Calculated properties

monoclinic ordered Ga1.5Al0.5NP [Cm], uniaxial strain ∥ [010]: +1.5% by HSE06 hybrid DFT → mean atomic volume 15.4 Å^3/atom
monoclinic silver manganese oxide (AgMnO2) [C2/m] by DFT (PBEsol) (remark: not the ground state) → mean atomic volume 12.2 Å^3/atom
Hf5C2Ge2Sn [R3m] by PET-MAD-S 1.6 (machine-learned potential) → mean atomic volume 20.5 Å^3/atom
rhombohedral strontium silver lead chloride (SrAg2PbCl6) [R-3], uniaxial strain ∥ [1-100]: +0.75% by r2SCAN meta-GGA → mean atomic volume 29.4 Å^3/atom
orthorhombic Hg2SnSe2Te [Imm2] by DFT (PBEsol) → mean atomic volume 27.9 Å^3/atom
orthorhombic lead cadmium tin selenide (Pb3CdSn2Se6) [Amm2] by vdW-DF3-opt1 → mean atomic volume 26.9 Å^3/atom
Mn2Ge [P63/mmc], -1% biaxial strain in the (0001) plane by r2SCAN meta-GGA → mean atomic volume 13.5 Å^3/atom
TaMoCN [R3m] by PET-OMAD-S (machine-learned potential) → mean atomic volume 10.5 Å^3/atom
tetragonal strontium palladium tin phosphide (SrPd2SnP) [I4mm] by AM05 → mean atomic volume 20.1 Å^3/atom
rhombohedral AgLiTeBr6 [R3] by r2SCAN+D3(BJ) → mean atomic volume 28.4 Å^3/atom
rhombohedral Hf2CCd [R3m] by vdW-DF3-opt1 → mean atomic volume 17.1 Å^3/atom
orthorhombic intermetallic Ta2PtPd [Amm2] by HSE06 hybrid DFT → mean atomic volume 16.4 Å^3/atom
tetragonal intermetallic ScRhNi2 [P4/mmm] by r2SCAN meta-GGA → mean atomic volume 13.3 Å^3/atom
cubic titanium palladium platinum germanide (Ti4PdPt3Ge4) [P-43m] by DFT (PBEsol) → mean atomic volume 17.2 Å^3/atom
PdAuCuSn2 [P3m1] by PET-MAD-S 1.6 (machine-learned potential) → mean atomic volume 18.9 Å^3/atom
orthorhombic intermetallic CoNiAgIr [Pmm2] by MS-PBEl → mean atomic volume 13.6 Å^3/atom
monoclinic intermetallic CaCu2Sn2 [C2/m] by r2SCAN meta-GGA → mean atomic volume 21.1 Å^3/atom
monoclinic ordered Cd0.25Hg0.75Te0.75Se0.25 [Cm] by DFT-LDA → mean atomic volume 32.3 Å^3/atom
orthorhombic potassium niobium sulfide (KNbS3) [Amm2] by r2SCAN meta-GGA (remark: doubtful: it relaxed to a cell whose proportions differ from the given one's by over 8%) → mean atomic volume 25.2 Å^3/atom
rhombohedral ordered Mg0.5Zn0.5Se [R3m] by DFT (PBEsol) → mean atomic volume 24.2 Å^3/atom
monoclinic calcium magnesium sulfide (Ca2MgS3) [Cc] by r2SCAN-L → mean atomic volume 27.5 Å^3/atom
cubic yttrium aluminum oxide (Y6Al2O) [Fm-3m] by r2SCAN meta-GGA → mean atomic volume 24.3 Å^3/atom
cubic intermetallic MnRuAuAl [F-43m] by r2SCAN meta-GGA → mean atomic volume 14.6 Å^3/atom
In2Al2PSb3 [P-4m2] by r2SCAN meta-GGA → mean atomic volume 29.8 Å^3/atom
tetragonal silver mercury indium sulfide (AgHg2InS4) [I-42m], uniaxial strain ∥ [001]: +3% by SOGGA → mean atomic volume 24.4 Å^3/atom
trigonal hafnium nickel phosphide (HfNi2P2) [P-3m1] by vdW-DF3-opt2 → mean atomic volume 14.1 Å^3/atom
tetragonal intermetallic CaRhSn [P4/nmm] by SevenNet-l3i5 (machine-learned potential) → mean atomic volume 24.0 Å^3/atom
half-Heusler TiNiGe [F-43m] by PET-OMAD-S (machine-learned potential) → mean atomic volume 14.6 Å^3/atom
orthorhombic Sn2C3Si3 [Cmm2] by DFT (PBEsol) → mean atomic volume 15.5 Å^3/atom
hexagonal ScSeCl [P63mc] by MACE-MPA-0+D3(BJ) (machine-learned potential) → mean atomic volume 24.6 Å^3/atom
InGaAl2Sb3As [Cm] by DFT-LDA → mean atomic volume 28.3 Å^3/atom
ZnTl2 [I4/mcm] by r2SCAN meta-GGA (remark: doubtful: it relaxed to a cell whose proportions differ from the given one's by over 8%) → mean atomic volume 25.3 Å^3/atom